Q: What does r2SCAN+rVV10 give for perovskite BaZrO3 with 1 Zn for Zr and 2 La for Ba in 8 formula units (lowest arrangement found, stress-free, space group P1, pseudocubic axes a ≤ b ≤ c) (remark: this method missed its lab check; the cell is polar, so this may be a frozen ferroelectric's response)?
A: The soft-mode frequency along a is 205 cm-1, the soft-mode frequency along b is 57 cm-1, the soft-mode frequency along c is 212 cm-1, the soft-mode share of the ionic permittivity along a is 0.13, the soft-mode share of the ionic permittivity along b is 0.09 and the soft-mode share of the ionic permittivity along c is 0.18.

Q: What does rev-vdW-DF2 give for solid Fe2(C3H6Se2)(CO)6 (C3H6Se2 has SMILES [Se-]CCC[Se-]) (molecular crystal, space group P21, 2 formula units per primitive cell, an ordered model of a disordered crystal) (remark: this method missed its lab check on differences between like compounds)?
A: The change in zero-point energy on sublimation is -2.9 kJ/mol.

Q: What does HSE06+rVV10 on r2SCAN+rVV10 geometries give for single Hf atom on S-deficient freestanding monolayer 1T-TiS2, one S atom removed from the top surface (remark: not checked against measurements; the atom pulls one of the sheet's from its place; a trap on the path costs more to leave; from below, a trap on the path costs more to leave)?
A: The barrier to pass through the sheet from where it lands (from above) is 0.85 eV and the barrier to pass through the sheet from where it lands (from below) is 0.70 eV.

Task: estimate the binary-encounter-Bethe (BEB) theory on G0W0 levels//ωB97X-D3(BJ) result for gaseous Ga(NMe2) (name: (dimethylamido)gallium) (remark: not checked against measurements).
Answer: electron-impact ionization rate coefficient (Maxwellian electrons, kT = 2 eV) 6.5e-16 m³/s, electron-impact ionization rate coefficient (Maxwellian electrons, kT = 3 eV) 4e-15 m³/s, electron-impact ionization rate coefficient (Maxwellian electrons, kT = 5 eV) 2.1e-14 m³/s and electron-impact ionization rate coefficient (Maxwellian electrons, kT = 10 eV) 9.3e-14 m³/s

Task: estimate the PBEsol on rescaled r2SCAN geometries result for a free-standing 2.12 nm thick (001) film of Os2Al3 [I4/mmm] (15 atomic layers, both faces Al-terminated and cut 1.26 Å above the next Os layer) (remark: not checked against measurements).
Answer: excess energy over the bulk crystal (0 K) 0.132 eV/atom and excess energy per nominal surface area (0 K) 1.64 J/m²

Task: estimate the rev-vdW-DF2 result for an ordered monolayer of the carboxylic acid C3H6O2 (R-COOH → RCOO* + H*, R = ethyl, H* on a surface anion) on unmodified AlN (10-10) surface (grafting density 4.32 molecules/nm², 2 per simulation cell) (remark: not checked against measurements).
Answer: reaction energy per molecule (from the uncoated surface and the gas, negative if favourable) -4.12 eV and reaction energy per area (from the uncoated surface and the gas, negative if favourable) -17.8 eV/nm²

Task: estimate the G0W0@ωB97X-D3(BJ)//ωB97X-D3(BJ) result for gaseous CuCp(PMe3) (name: (cyclopentadienyl)(trimethylphosphine)copper) (remark: not checked against measurements).
Answer: binding energy of occupied level 1 (counted from the highest, with levels of like energy grouped) 7.0 eV, binding energy of occupied level 2 (counted from the highest, with levels of like energy grouped) 8.4 eV, binding energy of occupied level 3 (counted from the highest, with levels of like energy grouped) 9.0 eV, binding energy of occupied level 4 (counted from the highest, with levels of like energy grouped) 9.5 eV, binding energy of occupied level 5 (counted from the highest, with levels of like energy grouped) 10.7 eV and binding energy of occupied level 6 (counted from the highest, with levels of like energy grouped) 12.1 eV

Q: What does transition-state theory on HSE06-D3(BJ)//r2SCAN+rVV10 give for the reaction P(SiH3)3(g) + Cl* → P(SiH3)2* + SiH3Cl(g) (exchange with a surface group; the two bonds swap partners) at a surface Ge atom on (2×1) phase of Cl-covered Ge(001) (surface cell area 2.56 nm²) (remark: not checked against measurements)?
A: The log10 of the rate of crossing the barrier in s⁻¹ (from the gas at 1 Torr, per free site, 300 °C) is -2.1, the log10 of the rate of crossing the barrier in s⁻¹ (from the gas at 1 Torr, per free site, 400 °C) is -2.0, the log10 of the rate of crossing the barrier in s⁻¹ (from the gas at 1 Torr, per free site, 500 °C) is -1.9, the log10 of the rate constant of crossing the barrier in s⁻¹ (from the adsorbed state, 300 °C) is 6.4, the log10 of the rate constant of crossing the barrier in s⁻¹ (from the adsorbed state, 400 °C) is 7.0 and the log10 of the rate constant of crossing the barrier in s⁻¹ (from the adsorbed state, 500 °C) is 7.5.

Q: What does LDA on r2SCAN+rVV10 geometries give for an orthorhombic (Pca2_1) HfO2(001) ferroelectric capacitor with Mo(110) electrodes at zero bias (thickness 8 cation planes, bcc Mo matched in-plane to the film, ideal abrupt single-domain model, P measured from the cubic fluorite reference, per outermost cation at the top interface 1/2 O taken out and 1/2 N put in, P directed at the top interface) (remark: not checked against measurements)?
A: The shift of the top interface's electron barrier from the stoichiometric interface's is -0.76 eV.

Task: estimate the r2SCAN result for a Ga atom (neighbours O at 1.79, 1.83, 1.89 and 1.94 Å; nearest metal Zn at 2.89 Å; 6.19 Å from the defect) at an O vacancy holding one H (charge 0; as H on metal; the missing O was bonded to 1 Ga and 2 Zn; nearest metals Ga at 1.7 Å, Zn at 2.8 Å, Zn at 2.8 Å, In at 3.0 Å and In at 3.6 Å) in a-InGaZnO4 at a low density of 4.75 g/cm³ (remark: not checked against measurements; a learned potential made the glass; this method's Ga and In couplings were 30 to 70% too small in two measured radicals; the isotropic part lacks core polarization; this form is never the stable one in HSE06).
Answer: isotropic ⁶⁹Ga hyperfine coupling 92.8 MHz, principal ⁶⁹Ga hyperfine value (smallest in size) 89.6 MHz, principal ⁶⁹Ga hyperfine value (middle in size) 90.4 MHz and principal ⁶⁹Ga hyperfine value (largest in size) 98.5 MHz

Task: estimate the r2SCAN result for an O atom (bonded to 4 Zn; 3.51 Å from the defect) at an O vacancy holding one H (charge +1; as H on metal; the missing O was bonded to 1 In and 3 Zn; nearest metals In at 2.0 Å, Zn at 2.1 Å, Zn at 2.3 Å, Zn at 3.1 Å and Zn at 3.2 Å) in amorphous ternary oxide containing indium and zinc in a mole ratio of 1 to 5 (remark: not checked against measurements; a learned potential made the glass; without the cell's charged background, about 0.2 eV higher per unit of positive charge; with the core hole its sign may differ).
Answer: initial-state O 1s binding-energy shift (relative to its element's mean in the defect-free film) 0.23 eV and initial-state O 1s binding-energy shift (relative to the same atom without the defect) 0.15 eV

Task: estimate the r2SCAN result for a Pt substitutional on N in V2N [P-31m] (lowest-energy inequivalent site).
Answer: Bader charge of Pt -1.88 e, magnetic moment of Pt 0 μB, relaxation volume 15.7 Å³ and shortest Pt-V distance 2.24 Å

Task: estimate the transition-state theory on r2SCAN+rVV10 result for a single Ir adatom on one layer of pseudomorphic Cu on Ir(111) (remark: not checked against measurements; it's partly embedded in the top layer; the added element's arrangement is assumed; the prefactor is assumed, and may be tenfold off).
Answer: rate per path of exchange with a surface atom (25 °C) 1.7e+09 s⁻¹, rate per path of exchange with a surface atom (100 °C) 9e+09 s⁻¹, rate per path of exchange with a surface atom (250 °C) 5.9e+10 s⁻¹ and rate per path of exchange with a surface atom (400 °C) 1.7e+11 s⁻¹

Task: estimate the r2SCAN result for defect complex of C_O and H near the interface of amorphous Al2O3 on amorphous InGaZnO4 (distance from interface 2 into the amorphous InGaZnO4: 0.1 Å) (remark: one site in one model; one charge is only metastable; the glass itself may hold the carrier; its depth differs with its charge; the same calculation in HSE06 missed its lab check).
Answer: transition level above valence band of amorphous InGaZnO4 (0/-1) 1.62 eV

Task: estimate the r2SCAN result for N on P's site next to interstitial H in zinc-blende GaP [F-43m] (charge +1, C3v symmetry, local vibrational mode: the 4th highest of 4).
Answer: isotope shift of the harmonic wavenumber (D in place of the defect's H) -8.5 cm-1, harmonic H/D wavenumber ratio (D in place of the defect's H) 1.020 and isotope shift of the harmonic wavenumber (¹⁵N in place of ¹⁴N at the defect's N) -8.8 cm-1

Task: estimate the LDA on r2SCAN+rVV10 geometries result for a free-standing Hf0.5Zr0.5O2 slab (parent phase: polar orthorhombic Pca21, orientation: (001), cation layers: 6) (polarization along c, alternating Hf and Zr planes, 1×2 surface cell, 2 × (OH⁻ on +P, H⁺ on −P), 2 In on Hf sites and 1 O vacancy per 53 Å² cell, dopants in the surface cation layer on the −P side) (remark: not checked against measurements; includes a lasting rearrangement of the host; sensitive to the arrangement of H).
Answer: change on doping in the vacuum-level step (polarization's positive face minus polarization's negative face) -0.08 eV

Q: What does rev-vdW-DF2 give for the transition state for diffusion of N into the Si-terminated hexagonal MoSi2(10-11) surface (the most weakly bound atom of an adsorbed layer of 5.6 N atoms/nm² (4 per cell), with the others left on the surface, between its most stable site up to 2.15 Å deep and that 2.15 to 4.3 Å deep) (remark: the layer reconstructs the surface, and other reconstructions may be lower)?
A: The vibrational frequency of N in the fixed host (lower of two modes across the path) is 570 cm⁻¹ and the vibrational frequency of N in the fixed host (higher of two modes across the path) is 722 cm⁻¹.

Task: estimate the harmonic transition-state theory on RPBE//rev-vdW-DF2 result for the reaction TiF4* → TiF3* + F* on Al-terminated γ-TiAl(110) precovered with 3.7 CH3CH(CH2)CH3 per nm² (1.37 nm² surface supercell) (remark: the surface itself rearranges; may include a further rebuilding of the surface; any barrier to entering the layer is left out; may be too fast, as any rise to the separated fragments isn't counted).
Answer: log10 of the reaction probability per collision from the gas (300 °C, if the layer doesn't block it) -13.3

Task: estimate the LAK on r2SCAN geometries result for an O atom (bonded to 2 Ga and 1 Zn; 3.69 Å from the defect) at interstitial H (charge -1; as H on metal; nearest metals Ga at 1.6 Å, Zn at 1.8 Å, Zn at 3.0 Å, Ga at 3.4 Å and Ga at 3.4 Å) in amorphous ternary oxide containing gallium and zinc in a mole ratio of 2 to 1 (remark: such values missed their lab check; a learned potential made the glass; usually not the lowest form at this charge).
Answer: quadrupole coupling C_Q of ¹⁷O 4.91 MHz

Q: What does r2SCAN molecular dynamics give for one impact of a neutral 25 eV Ar atom on H-terminated Si(110) (one H per surface Si atom) (perpendicular incidence, path 1.30 Å from H lying 1.2 Å above the top and 1.31 Å from Si lying at the top itself, slab temperature 0 K, depths referenced to the highest host atom, positive downward) (remark: one trajectory, not a mean)?
A: The distance from the projectile to its nearest atom (at 365.3 fs) is 3.17 Å.

Task: estimate the TASK result for an O vacancy near the interface of SiO2 on both polar faces of 4H-SiC (2.6 Å from interface 1 on the amorphous SiO2 side, Si-face (0001) 4H-SiC/SiO2 interface) (remark: one site in one model; one charge is only metastable; the carrier is trapped on other atoms nearby; the same calculation in HSE06 missed its lab check).
Answer: transition level above valence band of 4H-SiC (+1/0) -0.26 eV

Task: estimate the rev-vdW-DF2 result for the band of the antisymmetric deformation of CH3 bonded to Si (the lower in wavenumber of 2 such; 5 modes per cell) at the reacting site after the step SiMe3Cl → SiMe3* + Cl* on adsorbate-free (0001) surface of the α polymorph of Al2O3 (1.4 nm² supercell) (remark: not checked against measurements; other bonds also changed, which the equation doesn't show; the product may have lower forms).
Answer: infrared intensity (per cell, field normal to the surface) 8.3 km/mol

Task: estimate the harmonic transition-state theory on optB88-vdW//rev-vdW-DF2 result for the reaction CNH2* → NH2* + C* on Al-terminated NiAl(100) (remark: the same calculation in rev-vdW-DF2 missed its lab check on barriers).
Answer: log10 of the forward rate constant in s⁻¹ (200 °C) 9.6, log10 of the forward rate constant in s⁻¹ (300 °C) 10.3, log10 of the forward rate constant in s⁻¹ (400 °C) 10.7 and log10 of the backward rate constant in s⁻¹ (300 °C, per site at unit coverages) -9.3

Q: What does PBEsol on r2SCAN geometries give for Zr-site Be in amorphous Ru50Zr50 (avg. over sites) (remark: not checked against measurements; a learned potential made the glass; only 1 site gave a value)?
A: The substitution energy (against bulk Be and bulk Zr) is 1.78 eV.